SnAg5 [R32, rhombohedral] by PBEsol => heat of formation -0.04 eV/atom
ordered IrRh2Al1.5Ga1.5 [Pmmm, orthorhombic] by PBEsol => heat of formation -0.82 eV/atom
In2Ga5Bi7 [R3m] by r2SCAN => heat of formation -0.03 eV/atom
Ga4Al3NSb6 [R3m] by MACE-MPA-0 (machine-learned potential) => heat of formation -0.04 eV/atom
GaHf3C [Pm-3m, cubic] by LDA => heat of formation -0.53 eV/atom
ordered In0.4Ga0.6P0.8Sb0.2 [Cm, monoclinic] by HSE06 (remark: doubtful: it includes the strain energy of another functional's geometry) => heat of formation -0.35 eV/atom
Sc2MgGeO5 [P3m1] by RPA@r2SCAN => heat of formation -2.77 eV/atom
ordered In0.625Ga0.375As [Pmm2, orthorhombic], Pmm2 configuration, 38% heteroatomic pairs by SCAN+rVV10 (remark: doubtful: it includes the strain energy of another functional's geometry) => heat of formation -0.30 eV/atom
Sc2Rh4TlAl [P4/mmm] by rev-vdW-DF2 => heat of formation -0.84 eV/atom
WPb3S4Se4 [R3m] by SevenNet-l3i5 (machine-learned potential) (remark: doubtful: it relaxed to a cell whose proportions differ from the given one's by over 8%) => heat of formation -0.28 eV/atom
ordered Hf0.5Ti1.5CN [R-3m, rhombohedral] by RPA@r2SCAN (remark: doubtful: it includes the strain energy of another functional's geometry) => heat of formation -1.34 eV/atom
Al6Cu2RuPt [P3m1, trigonal] by vdW-DF-cx (remark: doubtful: it includes the strain energy of another functional's geometry) => heat of formation -0.45 eV/atom
Pb2ZnY [P4/nmm, tetragonal] by PET-OMAD-S (machine-learned potential) => heat of formation -0.33 eV/atom
Rh3Pt3Ti2 [R-3m, rhombohedral] by PET-OMat-S (machine-learned potential) => heat of formation -0.79 eV/atom
Fe5Ge [P-3m1], spins ferromagnetic by mBEEF (remark: doubtful) => heat of formation -0.14 eV/atom
In2Te5 (diindium pentatelluride) [Cmc2_1, orthorhombic] by r2SCAN+rVV10 => heat of formation -0.30 eV/atom [experiment: In2Te5 (phase not stated): formation enthalpy = -191.7 kJ/mol, or -0.2838 eV/atom]
ordered Zr2Al0.5In0.5 [Cm, monoclinic] by r2SCAN => heat of formation -0.37 eV/atom
Hg5MgS6 [R32, rhombohedral] by r2SCAN+D3(BJ) (remark: doubtful: it includes the strain energy of another functional's geometry) => heat of formation -0.40 eV/atom
Hg2Zn2S3Se [R3m] by WC (remark: doubtful: it includes the strain energy of another functional's geometry) => heat of formation -0.49 eV/atom
GaSCl [P2_1/m, monoclinic] by r2SCAN+D3(BJ) => heat of formation -1.08 eV/atom
Al2SiO [I-42d, tetragonal] by TPSS (remark: doubtful: it includes the strain energy of another functional's geometry) => heat of formation -0.92 eV/atom
LaAsSb [P4/nmm] by HSE06 (remark: doubtful: it includes the strain energy of another functional's geometry) => heat of formation -1.00 eV/atom
ordered Ta0.5Nb0.5C [Cm, monoclinic] by r2SCAN => heat of formation -0.72 eV/atom
Al2Ga3InN6 [R3, rhombohedral] by PET-OMat-S (machine-learned potential) => heat of formation -0.72 eV/atom
Rb4MoS4 [P-43m] by AM05 => heat of formation -0.92 eV/atom
BiZnTi [I4/mmm, tetragonal] by vdW-DF-cx (remark: doubtful: it includes the strain energy of another functional's geometry) => heat of formation -0.17 eV/atom
Ag2CaGeSSe3 [P1, triclinic] by PBEsol => heat of formation -0.62 eV/atom
Mn2PbS6 [P-31m, trigonal] by HSE06 (remark: not the ground state) => heat of formation -0.24 eV/atom
Pt5Ge [Cmmm] by PBEsol => heat of formation -0.15 eV/atom
ordered In0.5Al0.5BN2 [I-42m, tetragonal] by MACE-MPA-0 (machine-learned potential) => heat of formation -0.44 eV/atom
BiPu4Sb3 [Pm-3m, cubic] by PET-OMat-S (machine-learned potential) => heat of formation -0.61 eV/atom
TlAgMnSnBr6 [R3] by PBEsol => heat of formation -0.75 eV/atom